Simulation summary

BaPdPtIn2 (No. 107) by DFT (LDA) -> volume 23 Å³/atom
Cd3In (No. 221) by r2SCAN+rVV10 -> volume 22 Å³/atom